Simulation summary

We ran LDA on Sn in Si(001) under Cl at Δμ = −0.45 eV and found that its E_surf is 0.798 J/m^2, its mean value of the surface stress is 0.486 N/m, its distance from a phase boundary is 0.57 eV and its energy of the segregated relative to the unsegregated state is -0.0952 eV.